Simulation summary

Within r2SCAN+rVV10 with HSE06 band edges, Fm-3m NaF(100) on Fm-3m MgS(100) is found to have a VBO (NaF − MgS) of -4.54 eV and a CBO (NaF − MgS) of 0.457 eV.